Calculated properties

r2SCAN meta-GGA predicts that a (101)-oriented surface of K₃HgInTeS₃ (P2₁/c, no. 14) has a surface energy per unit area of 0.24 J/m2. an optimally tuned hybrid (PBE-based, with a spin-orbit correction) gives Sr₃MgCdAs₂Se₂ (R3m, no. 160) an offset of the lowest direct gap above the band gap, calculated with the optimally tuned hybrid of 0.00 eV. r²SCAN+rVV10 gives Tl₂SiSe₃ (P1̄, no. 2) a shear modulus μ of 9 GPa and an elastic modulus of 24 GPa. optB86b-vdW predicts that In₃O₄F (P3̄, no. 147) has a heat of formation of -1.84 eV atom⁻¹.